DFT results

Compound; Space group; System; Method; Result
LaI2; -; two-dimensional crystal, both in-plane lattice constants changed by +1.6%; DFT (PBEsol); "mean distance to the closest neighbouring atom 3.344 Å; vertical height h between the lowest and highest atoms 3.699 Å; smallest first-neighbour distance of iodine 3.344 Å; largest I–ligand distance in the first coordination shell 3.940 Å"
MgCuF4; Cmmm; at the lattice parameters of MgMnF4; DFT (PBE); "mean distance to the closest neighbouring atom 2.065 Å; avg. NN distance at the Cu site (6 neighbors) 2.093 Å"
ordered Ge0.2Si0.8C; Imm2; at the lattice parameters of SnSi4C5; DFT (PBE); "mean distance to the closest neighbouring atom 1.942 Å; avg. NN distance at the Ge site (4 neighbors) 2.024 Å"
Sb4S3Te3; -; sheet; DFT (PBEsol); "mean distance to the closest neighbouring atom 2.751 Å; vertical height h between the lowest and highest atoms 7.678 Å; lattice parameter a 4.037 Å; lattice parameter b 6.889 Å; avg. NN distance at the Sb site (6 neighbors) 2.911 Å"
ordered Sn0.25Ge0.625Si0.125; Pm; under uniaxial strain of +4.5% in the [100] direction, other dimensions fixed; DFT (PBEsol); "mean distance to the closest neighbouring atom 2.526 Å; smallest first-neighbour distance of germanium 2.474 Å; largest Ge–ligand distance in the first coordination shell 2.681 Å"
Ti3VO8; Cmmm; under biaxial strain of +2.4% in the (100) plane, other dimensions fixed; DFT (PBEsol); "mean distance to the closest neighbouring atom 1.950 Å; smallest first-neighbour distance of titanium 1.956 Å; largest Ti–ligand distance in the first coordination shell 2.045 Å"
RuCu3; Cmmm; at the lattice parameters of CoCu3; DFT (PBEsol); "mean distance to the closest neighbouring atom 2.452 Å; avg. NN distance at the Ru site (12 neighbors) 2.507 Å"
Sb2Te3; -; sheet, -1.5% biaxial strain in its plane; DFT (PBE); "mean distance to the closest neighbouring atom 3.032 Å; vertical height h between the lowest and highest atoms 7.508 Å; smallest first-neighbour distance of antimony 2.997 Å; largest Sb–ligand distance in the first coordination shell 3.174 Å"
HfPtPd2Ge2; P2/m; [100], [010] shear strain component = +2.4%; DFT (PBE); "mean distance to the closest neighbouring atom 2.647 Å; smallest first-neighbour distance of palladium 2.528 Å; largest Pd–ligand distance in the first coordination shell 3.229 Å"
In2Ga2PSbAs2; C2; under uniaxial strain of +1.5% in the [010] direction, other dimensions fixed; DFT (PBE); "mean distance to the closest neighbouring atom 2.524 Å; smallest first-neighbour distance of phosphorus 2.419 Å; largest P–ligand distance in the first coordination shell 2.603 Å"
Ga2AlAs3; Cm; under uniaxial strain of -1.5% in the [100] direction, other dimensions fixed; DFT (PBE); "mean distance to the closest neighbouring atom 2.471 Å; smallest first-neighbour distance of arsenic 2.462 Å; largest As–ligand distance in the first coordination shell 2.494 Å"
Zr3GeO8; Pmmm; +3% uniaxial strain along [010], other dimensions held; r2SCAN meta-GGA; "mean distance to the closest neighbouring atom 2.049 Å; smallest first-neighbour distance of zirconium 2.071 Å; largest Zr–ligand distance in the first coordination shell 2.171 Å"
Ga3AlSb4; R3m; +3.38% shear strain between [0001] and [1-100]; DFT-LDA; "mean distance to the closest neighbouring atom 2.621 Å; smallest first-neighbour distance of aluminum 2.628 Å; largest Al–ligand distance in the first coordination shell 2.655 Å"
BaMgTa2N4; I-4m2; on the lattice of SrMgTa2N4; DFT (PBE); "mean distance to the closest neighbouring atom 2.115 Å; avg. NN distance at the Ba site (6 neighbors) 2.391 Å"
ordered W0.5Mo0.5N; P3m1; [11-20], [1-100] shear strain component = +1.8%; DFT (PBE); "mean distance to the closest neighbouring atom 2.157 Å; smallest first-neighbour distance of tungsten 2.130 Å; largest W–ligand distance in the first coordination shell 2.260 Å"
W3MoO12; P4mm; +1.5% biaxial strain in the (001) plane, other dimensions held; DFT (PBEsol); "mean distance to the closest neighbouring atom 1.841 Å; smallest first-neighbour distance of molybdenum 1.739 Å; largest Mo–ligand distance in the first coordination shell 1.918 Å"